TaPd2 (space group Immm), r2SCAN structure, axes a < b < c
functional: r2SCAN + SOC + Boltzmann transport with a constant mean free path
remark: not checked against measurements
orbital magnetoresistance with the field perpendicular to the current (three-axis average, field × mean free path = 100 T nm): 0.36 %
orbital magnetoresistance with the field perpendicular to the current (three-axis average, field × mean free path = 1000 T nm): 16 %
orbital LMR at B × MFP = 100 T nm (mean of three axes): 0.33 %
orbital LMR at B × MFP = 1000 T nm (mean of three axes): 12 %

[Ti(OH)(H2O)5]²⁺(aq) ⇌ [Ti(OH)2(H2O)4]⁺(aq) + H⁺(aq)
functional: PBE0-D3(BJ)/SMD//B3LYP-D4 with 12 explicit outer waters
remark: the same calculation in ωB97M-V/SMD missed its lab check; the method's mean absolute error on like measurements is 2.2 log units
pKa value at 25 °C: 3.0

gaseous IrCp(C2H4)2⁻, doublet, anion of: (cyclopentadienyl)bis(ethylene)iridium
functional: ωB97X-D3(BJ)
remark: the ion is at best metastable
lowest Hirshfeld spin population on one ethylene ligand: 0.09
highest Hirshfeld spin population on one ethylene ligand: 0.10

bare (-111) surface of monoclinic HfO2, F atom (in F3Si; bonded to Si, and to Hf of the surface) of reacted SiF4 (split into F3Si (on Hf and O) and F (on Hf)), θ = 0.76 nm⁻²
functional: HSE06 ΔSCF on r2SCAN+rVV10 geometries
remark: its lab check passed, but had no case like this; other products may be lower
F 1s core-level binding energy (CLBE, from the surface's pre-adsorption vacuum level, aligned to one measured peak): 693.00 eV

H-elimination step cyclo[CH2CH2CH2CHCH]* → cyclo[CH2CH2CHCHCH]* + H* on an Mo(321) slab
functional: optB88-vdW//rev-vdW-DF2
remark: not checked against measurements
reaction energy relative to isolated adsorbed species, without coadsorbate interactions: -0.55 eV

reaction cyclo[C(CHC)CCHCHCH]* → cyclo[CCCHCHCH]* + CHC* on Al-terminated RuAl(100)
functional: rev-vdW-DF2
remark: this method missed its lab check
barrier height from the adsorbed reactant to the transition state: 1.32 eV

gas-phase reaction GeCl3(NHiPr) → GeCl3 + NHiPr
functional: PBE0-D3(BJ)
R(Ge-N_LG) in the reactant, LG = leaving group: 1.787 Å
sum of Wiberg-Mayer bond orders to the leaving ligand: 0.93
relaxed force constant of the dissociating bond: 363 N/m
sum of Bader atomic charges over the leaving ligand in the reactant: -0.43 e
unrelaxed electronic dissociation energy: 335 kJ mol⁻¹

4H-SiC (space group P63mc), Al on Si's site next to interstitial C, 4H polytype, charge 0, spin 1/2, on the quasi-cubic site of Si, about Cs symmetry, nucleus: C with 3 Si at 1.85 to 1.86 Å and 1 Al at 1.94 Å, 2.84 Å from the atom with the most spin, mean of 2 alike
functional: r2SCAN on HSE06 geometries
remark: in a test radical the isotropic part was over 25% off the all-electron value
A_iso(¹³C): 13.1 MHz
¹³C anisotropic hyperfine parameter b (A∥ = a + 2b): 1.40 MHz

midpoint of the 1/6[11-2](111) slip path in a random fcc Cu0.833Ga0.167 alloy, solute atoms not allowed to segregate
functional: r²SCAN
remark: rough
normal displacement across the fault (positive for expansion): 0.05 Å

perovskite-type SrHfO3 in which magnesium replaces 1 of the strontium atoms in 8 formula units, stress-free, space group Pm, pseudocubic axes a ≤ b ≤ c
functional: r2SCAN+rVV10
remark: not checked against measurements; includes local shifts around the defects
average polar displacement of Hf along a: 0.025 Å
polar displacement parallel to b averaged over hafnium sites: 0.049 Å
site-averaged Hf polar displacement δ_c: 0.000 Å
ionic contribution to the polarization based on formal charges: 13.2 μC/cm²

amorphous In-Ga oxide (In:Ga = 1:2), O atom (of a hydroxyl; neighbours In at 2.10 Å (which has 5 O), In at 2.15 Å (6 O); H at 0.979 Å; 0.98 Å from the defect) at interstitial H (charge -1; as a hydroxyl; nearest metals Ga at 2.5 Å, In at 2.6 Å, Ga at 2.7 Å, In at 2.7 Å and In at 3.5 Å)
functional: r²SCAN
remark: not checked against measurements; a learned potential made the glass; metals trap two of the electrons, and in HSE06 such forms are almost never as stable as charge +1; includes a lasting rearrangement of the glass; without the cell's charged background, about 0.2 eV higher per unit of positive charge; with the core hole its sign may differ
initial-state O 1s core-level shift (CLS) from the mean O binding energy in the defect-free film: -0.06 eV
O 1s BE shift (initial state only, same atom, defective minus pristine): 0.76 eV

CdMo6S8 (space group R-3), r2SCAN lattice parameters and atomic positions
functional: r2SCAN + SOC + Boltzmann transport with a constant relaxation time
remark: the same calculation in r2SCAN missed its lab check on Hall coefficients for a constant mean free path
ordinary R_H (B ∥ a, B → 0, 295 K): 0.760 ×10⁻¹⁰ m³/C
ordinary weak-field Hall coefficient at 295 K with the field along the c axis (negative for electron-like carriers): -8.72 ×10⁻¹⁰ m³/C
direction-averaged ordinary low-field Hall coefficient R_H at 295 K (negative for electrons): -2.40 ×10⁻¹⁰ m³/C

an O vacancy holding one H in amorphous In-Ga-Zn oxide (In:Ga:Zn = 4:2:3), mean over sites
functional: HSE06 (relaxed in HSE06) + transition-state theory with r2SCAN prefactors
remark: a learned potential made the glass; not checked against measurements; in r2SCAN it would probably ionise first at some sites
log10 of the hop rate (s⁻¹) for the lowest-barrier H jump between metal atoms, charge state +1, 100 °C: -10.7
log10 of the hop rate (s⁻¹) for the lowest-barrier H jump between metal atoms, charge state +1, 250 °C: -3.9
log10 of the hop rate (s⁻¹) for the lowest-barrier H jump between metal atoms, charge state +1, 400 °C: -0.1

dissociative attachment process e + ReO3Br → Br + ReO3⁻ in the gas phase
functional: CCSD(T)//ωB97X-D3(BJ)
remark: not checked against measurements; some of this molecule's thresholds have a large triples correction
thermochemical onset at 0 K: 0.06 eV

GaN:Se (P6_3mc, N_Se = 6.1×10²⁰ cm⁻³, substitutional on 1.39% of the N sublattice), regularly spaced neutral dopants, constrained to the pristine r2SCAN cell, no SO coupling
functional: TASK on r2SCAN geometries
remark: the same calculation in HSE06 missed its lab check
c-axis electron conductivity mass of the pristine host under equivalent rigid-band n-type doping: 0.333 mₑ
m_opt,⊥c (undoped host, RBA, matched electron concentration): 0.379 mₑ

a-SiO2 slab with 4.1 surface OH per nm², reaction [C5H13O2Si]* + Ru(dmbd)(CO)3 → [C5H13O2Si]Ru(dmbd)(CO)2* + CO (Ru(dmbd)(CO)3 = tricarbonyl(2,3-dimethylbutadiene)ruthenium) at a full inhibitor layer of trimethoxy(propyl)silane (bound by Si(nPr)(OMe)3 + H* → SiC5H13O2* + CH4O; 2.8 per nm²), less one molecule per cell,, simulation cell cross-section 1.45 nm²
functional: r2SCAN+rVV10
remark: an unconfirmed saddle; one patch of a glass that a learned potential made; the slab has a lower form
QTAIM charge of the reacting O atom at the transition state: -1.41 e
QTAIM charge of the reacting Ru atom at the transition state: 0.87 e
QTAIM charge of the reacting C atom at the transition state: 1.08 e

Pt(CH3)2(CO)2* on Si-terminated PtSi(011) (setting with b < a < c)
functional: rev-vdW-DF2
remark: this method missed its lab check
E_ads (negative if bound): -1.35 eV
ΔE_form (ref. Pt(s), CH4(g), H2O(g), H2(g)): 4.94 eV

amorphous Si4O5N2, reaction Si-N + HF → Si-F + H-N of one molecule with one Si-N bond, mean over 3 typical bonds
functional: r2SCAN+rVV10
remark: this method missed its lab check on reaction energies; a learned potential made the glass; at some sites the attacked bond doesn't fully break
product-state energy with the free molecule plus empty glass as the zero of energy (negative = more stable): 0.09 eV

BF2-OSi(OH)3 + H3PO4 reaction in water (B–O cleavage, borosilicate glass cluster model), with 3 extra explicit water molecules and 1 M etchant, via an associative route
functional: LC-ωPBE-D3(BJ)/SMD//B3LYP-D4
remark: this method missed its lab check
ΔG of the reactant complex vs. separated reactants (25 °C): 13.9 kJ mol⁻¹
relative Gibbs energy of intermediate 1 (adduct, 25 °C, separated reactants = 0): -36.2 kJ mol⁻¹
Gibbs free energy of the second intermediate (adduct) relative to the separated reactants at 25 °C: -16.5 kJ mol⁻¹
Gibbs free energy of the product complex relative to the separated reactants at 25 °C: -25.6 kJ mol⁻¹

Ag (space group Fm-3m), Sb on Ag's site
functional: RPBE
remark: the same calculation in PBEsol missed its lab check
one third of the trace of the isotropic elastic dipole tensor, Tr(P)/3 (positive if the defect expands the lattice): 3.4 eV

wurtzite-structure GaN with 33.3% of its cation sites occupied by Gd, (0001) film, +2% epitaxial strain, one Ga32Gd16N48 SQS supercell
functional: PBEsol
remark: the same calculation in r2SCAN+rVV10 missed its lab check
ε_∞,⊥: 6.95
electronic contribution-only relative permittivity ε_∞,33, 3 ∥ c: 6.98

gas-phase reaction Ir(allyl)(CO)2 → Ir(CO)2 + allyl
functional: a collision-limit estimate on r2SCAN-D4//PBE0-D3(BJ)
remark: not checked against measurements; spin-orbit coupling is treated only roughly
maximum possible log10 k∞ at 200 °C, k∞ in s⁻¹: -17.1
maximum possible log10 k∞ at 300 °C, k∞ in s⁻¹: -10.8
maximum possible log10 k∞ at 400 °C, k∞ in s⁻¹: -6.4

a free-standing (101) film of 8 cation layers cut from polar orthorhombic (Pca21) Hf0.5Zr0.5O2, polar axis c, Hf and Zr in alternate planes, at +1.5% biaxial strain, bare
functional: r2SCAN+rVV10
remark: this method missed its lab check; it may have no barrier to the lower form; only metastable
relative change in interlayer spacing from the bulk value for cation layers 1 and 2 (layer 1 at the positive face of the polarisation): -28.1 %
relative change in interlayer spacing from the bulk value for cation layers 2 and 3 (layer 1 at the positive face of the polarisation): 15.3 %
relative change in interlayer spacing from the bulk value for cation layers 3 and 4 (layer 1 at the positive face of the polarisation): -7.6 %
relative change in interlayer spacing from the bulk value for cation layers 4 and 5 (layer 1 at the positive face of the polarisation): 1.4 %
relative change in interlayer spacing from the bulk value for cation layers 5 and 6 (layer 1 at the positive face of the polarisation): 1.1 %
relative change in interlayer spacing from the bulk value for cation layers 6 and 7 (layer 1 at the positive face of the polarisation): 6.6 %

free-standing (110) slab of polar orthorhombic (Pca21) ZrO2 with 8 cation layers, polar axis: c, adsorbed NH3: 3 per face, cell area: 37 Å²
functional: r2SCAN on r2SCAN+rVV10 geometries
remark: not checked against measurements; some molecules are loosely bound and turn easily; sensitive to the arrangement of H
unsigned vacuum potential jump ΔV_vac between opposite faces: 0.01 eV

first transition state in the aqueous cleavage of the Si-O bond of Si(OH)3-OSi(OH)3 (a cluster model of SiO2) by acid hydrolysis with H3O⁺, 1 further explicit water, etchant at 1 mol/L, associative path; at this point: Si-O forms and H transfer
functional: ωB97M-V/SMD//B3LYP-D4
Wiberg bond order between the central Si and the leaving O: 0.48
IAO-derived charge of the silicon center: 1.91 e
IAO partial charge of the leaving oxygen atom: -0.90 e
WBI of the forming Si–O bond: 0.32

MgO (space group Fm-3m), under (001)[110] shear, all other stress components relaxed
functional: r²SCAN
bond distance r_Mg–O (bond with the largest elongation, shear strain 17.5%): 2.188 Å
bond distance r_Mg–O (bond with the largest elongation, shear strain 21%): 2.234 Å
bond distance r_Mg–O (bond with the largest elongation, shear strain 24.5%): 2.295 Å
bond distance r_Mg–O (bond with the largest elongation, shear strain 26.2%): 2.331 Å
bond distance r_Mg–O (bond with the largest elongation, shear strain 28%): 2.374 Å

PtAg3 (space group Pm-3m), J ∥ [100] on (001), single crystal, Fuchs-Sondheimer-type diffuse surfaces with p = 0
functional: r2SCAN + a Boltzmann size-effect model
remark: not checked against measurements; its bulk resistivity comes from a calculation that missed its lab check
film resistivity ρ at t = 5 nm, T = 295 K: 11.0 micro-ohm cm
film resistivity ρ at t = 10 nm, T = 295 K: 7.11 micro-ohm cm
film resistivity ρ at t = 20 nm, T = 295 K: 4.96 micro-ohm cm

3C-GaP, Ga(i), charge 0, spin 1/2, about Cs symmetry, nucleus: P with 4 Ga at 2.33 to 2.36 Å, 5.16 Å from the atom with the most spin
functional: PBEsol on HSE06 geometries
remark: this charge is never the stable one; the state is in doubt
net spin within the atom's Voronoi cell: 0.013 electrons

diamond cubic Si (space group Fd-3m), Cu(Si), -1 charge state, excluding phonon scattering by free carriers
functional: r2SCAN + T-matrix and Boltzmann transport
remark: this method missed its lab check on dopants that give free carriers; rough, as its electronic state depends on the k-points; sensitive to a small gap between the defect's levels
defect concentration giving Δκ_L/κ_L,0 = −10% at 300 K: 1.8e+18 cm⁻³
defect concentration giving Δκ_L/κ_L,0 = −50% at 300 K: 3.5e+19 cm⁻³

Ti(NH2)I3*-to-Ti(HI)(NH)I2* step over the N/Ti-terminated TiN(100) facet
functional: rev-vdW-DF2
remark: this method puts whole depositions too far uphill
reaction energy relative to isolated adsorbed species, without coadsorbate interactions: 2.25 eV

the gas-phase ion-pair formation e⁻ + Hf(NEt2)4 → Hf(NEt2)3⁺ (rearranged) + NEt2⁻ + e⁻
functional: PBE0-D3(BJ)//ωB97X-D3(BJ)
remark: not checked against measurements
thermochemical onset at 0 K: 7.94 eV

the gas-phase reaction Li(OtBu) → Li(OH) + Me2C=CH2
functional: PBE0-D3(BJ)
remark: not checked against measurements
enthalpy of activation at 298 K (one step): 235.8 kJ mol⁻¹
single-step entropy of the transition state relative to the reactants at 298 K and 1 bar: 11 J/(mol K)